Simulation summary

r2SCAN+rVV10 predicts that KLaO<sub>2</sub>(0001) (R-3m) deposited on CuGaS<sub>2</sub>(101) (I-42d) has a separation work of 0.208 J m-2, a closest atomic contact across the interface of 3.07 Å and an interface dipole (ID) of -2.27 eV.
r²SCAN predicts that Y2Si (I4/mmm) has a bulk modulus K of 67 GPa.
r2SCAN+rVV10 gives LaYO<sub>3</sub>(100) (Pnma) deposited on ZnSnAs<sub>2</sub>(110) (I-42d) a separation work of 1.32 J m-2, a closest atomic contact across the interface of 1.97 Å and an interface dipole (ID) of -0.946 eV.
derived from HSE06 and from an estimate of the branch point (r2SCAN+rVV10) predicts that AlGeSe (R-3m) has a shifted BPE referenced to the bottom of the conduction band of -1.545 eV.
r2SCAN+rVV10 predicts that Fm-3m Au(111) on I4/mmm Sr2ZnN2(001), fit 3 has a closest atomic contact across the interface of 3.13 Å and an interface dipole (ID) of 3.37 eV.
r2SCAN+rVV10 predicts that RuAl(100) (Pm-3m) deposited on Sr<sub>2</sub>Ta<sub>2</sub>O<sub>7</sub>(010) (Cmcm) (remark: this method failed a lab check: work of separation) has a separation work of 1.55 J m-2.
r2SCAN with hybrid band edges gives amorphous Ga0.7Al0.3O1.5 on 4H-SiC (remark: a learned potential made the glass) a hole tunneling barrier of 2.75 eV.
r2SCAN+rVV10 with HSE06 band edges gives the PtGeSe(100) (Pca2<sub>1</sub>)/AuBr(001) (P4<sub>2</sub>/ncm) heterojunction, lattice match 2 a barrier height for holes going from PtGeSe to AuBr of 0.305 eV and a barrier height for electrons going from AuBr to PtGeSe of -1.30 eV.
r2SCAN+rVV10 predicts that Ti(0001) (P6<sub>3</sub>/mmc) deposited on Ir(111) (Fm-3m), lattice match 2 has a separation work of 6.36 J m-2, a closest atomic contact across the interface of 2.36 Å and a Φ(Ti) − Φ(Ir) of -1.18 eV.
r2SCAN+rVV10 with HSE06 band edges predicts that the SrBi<sub>2</sub>O<sub>4</sub>(100) (C2/m)/LiF(100) (Fm-3m) heterojunction has a barrier height for holes going from SrBi<sub>2</sub>O<sub>4</sub> to LiF of 3.81 eV and a barrier height for electrons going from LiF to SrBi<sub>2</sub>O<sub>4</sub> of -4.50 eV.
r2SCAN+rVV10 with HSE06 band edges gives the SrCN<sub>2</sub>(01-12) (R-3m)/BaSnO<sub>3</sub>(100) (Pm-3m) heterojunction a barrier height for holes going from SrCN<sub>2</sub> to BaSnO<sub>3</sub> of 0.871 eV and a barrier height for electrons going from BaSnO<sub>3</sub> to SrCN<sub>2</sub> of 2.69 eV.
r2SCAN+rVV10 gives Ag<sub>2</sub>SiO<sub>3</sub>(001) (P2<sub>1</sub>2<sub>1</sub>2<sub>1</sub>) deposited on CdS(11-20) (P6<sub>3</sub>mc) a separation work of 1.15 J m-2, a closest atomic contact across the interface of 2.20 Å and an interface dipole (ID) of -0.494 eV.
r2SCAN with HSE06 band edges predicts that a-ZrO<sub>2</sub> with an IrRu overlayer (remark: a learned potential made the glass; doubtful) has a barrier height Φ<sub>Bp</sub> of 3.23 eV.
r2SCAN+rVV10 with HSE06 band edges predicts that Fddd TiSi2(111) on Fm-3m Na2Te(111) (remark: this method failed a lab check: a barrier's change between two metals on one substrate) has a barrier height Φ<sub>Bn</sub> of 1.41 eV and a barrier height Φ<sub>Bp</sub> of 1.31 eV.
r2SCAN+rVV10 predicts that Pt(100) (Fm-3m) deposited on TiSi<sub>2</sub>(010) (Cmcm) has a separation work of 5.13 J m-2, a closest atomic contact across the interface of 2.34 Å and a Φ(Pt) − Φ(TiSi<sub>2</sub>) of 1.53 eV.
r2SCAN+rVV10 predicts that Al(111) (Fm-3m) deposited on CsAuCl<sub>3</sub>(112) (I4/mmm) (remark: this method failed a lab check: work of separation) has a separation work of 1.35 J m-2.
r²SCAN gives an a-La<sub>0.8</sub>Si<sub>0.2</sub>O<sub>1.37</sub>N<sub>0.15</sub>/GaN stack (remark: a learned potential made the glass) a gate dielectric density of 5.57 g/cc and an ε<sub>∞</sub> of the gate dielectric of 4.01.
r2SCAN+rVV10 gives CuZn(110) on Ca-ended CaZrO3(010) (orthorhombic perovskite structure) (remark: this method failed a lab check: a work of adhesion's change between two substrates) an ideal work of separation (W<sub>sep</sub>) of 0.970 J m-2.
r2SCAN+rVV10 with HSE06 band edges gives the Hf<sub>2</sub>N<sub>2</sub>S(0001) (P-3m1)/GaN(10-10) (P6<sub>3</sub>mc) heterojunction a barrier height for holes going from Hf<sub>2</sub>N<sub>2</sub>S to GaN of 0.758 eV and a barrier height for electrons going from GaN to Hf<sub>2</sub>N<sub>2</sub>S of -0.691 eV.
r2SCAN+rVV10 with HSE06 band edges gives a WSeTe/HfSeS van der Waals heterostructure (remark: unreliable, as it has next to no gap; this method failed a lab check: barrier for holes) a barrier height for holes going from HfSeS to WSeTe of -1.35 eV.
r2SCAN+rVV10 with HSE06 band edges predicts that the SrGa<sub>4</sub>O<sub>7</sub>(001) (C2/c)/CdTe(110) (F-43m) heterojunction has a barrier height for holes going from SrGa<sub>4</sub>O<sub>7</sub> to CdTe of -2.02 eV and a barrier height for electrons going from CdTe to SrGa<sub>4</sub>O<sub>7</sub> of 1.06 eV.
r2SCAN+rVV10 gives Pt(111) (Fm-3m) deposited on Ti<sub>3</sub>Al(0001) (P6<sub>3</sub>/mmc) a separation work of 6.51 J m-2, a closest atomic contact across the interface of 2.61 Å and a Φ(Pt) − Φ(Ti<sub>3</sub>Al) of 1.38 eV.
r2SCAN+rVV10 gives Pd(111)/B-type pentoxide-type Ta<sub>2</sub>O<sub>5</sub>(100) an equilibrium interface separation d<sub>eq</sub> of 2.06 Å.
r2SCAN+rVV10 predicts that Sr<sub>2</sub>B<sub>2</sub>O<sub>5</sub>(100) (P2<sub>1</sub>/c) deposited on CuInS<sub>2</sub>(101) (I-42d) has a separation work of 1.19 J m-2, a closest atomic contact across the interface of 2.12 Å and an interface dipole (ID) of -2.54 eV.
r2SCAN+rVV10 predicts that the Ru(10-11)/single-layer arsenene junction (remark: the sheet didn't stay whole) has a work per unit area to rigidly separate the interface of 3.38 J m-2, an interfacial separation d<sub>int</sub> of 1.89 Å, a contact work function of 5.05 eV and a vacuum level shift on adding the 2D layer of -0.578 eV.
r2SCAN+rVV10 gives Al(111) (Fm-3m) deposited on CaMg<sub>2</sub>Bi<sub>2</sub>(0001) (P-3m1) (remark: this method failed a lab check: work of separation) a separation work of 0.913 J m-2.
r2SCAN+rVV10 gives BN on GaS a binding energy E<sub>b</sub> of 15.2 meV/Å², an interface spacing of 3.41 Å and an interfacial dipole shift of -0.127 eV.
r2SCAN+rVV10 predicts that I-42d AgAlS2(101) on P4mm BaTiO3(110), fit 2 has a separation work of 1.16 J m-2, a closest atomic contact across the interface of 1.77 Å and an interface dipole (ID) of 2.53 eV.
r2SCAN+rVV10 gives Cmcm ZrSi(001) on P63/mmc Ti(0001), fit 2 a separation work of 3.74 J m-2, a closest atomic contact across the interface of 2.59 Å and a Φ(ZrSi) − Φ(Ti) of -0.975 eV.
HSE06 + spin-orbit coupling gives the In<sub>0.1875</sub>Al<sub>0.5625</sub>Ga<sub>0.25</sub>N/Ga<sub>0.8125</sub>Al<sub>0.1875</sub>N interface, coherently strained to (10−10)-oriented GaN a barrier height for electrons going from In0.1875Al0.5625Ga0.25N to Ga0.8125Al0.1875N of 0.109 eV, a calculated band gap E<sub>g</sub> of In<sub>0.1875</sub>Al<sub>0.5625</sub>Ga<sub>0.25</sub>N of 3.48 eV and a calculated band gap E<sub>g</sub> of Ga0.8125Al0.1875N of 3.50 eV.
r2SCAN+rVV10 with HSE06 band edges predicts that the HfN(100)/single-layer MoTe<sub>2</sub> junction (remark: this method failed a lab check: a barrier's change between two contacts, against spectra) has a barrier height Φ<sub>Bn</sub> of 0.515 eV and a barrier height Φ<sub>Bp</sub> of 0.861 eV.
r²SCAN gives Ba<sub>6</sub>P<sub>3</sub>Sb (P2<sub>1</sub>/m) a G-modulus of 12 GPa and a tensile modulus of 33 GPa.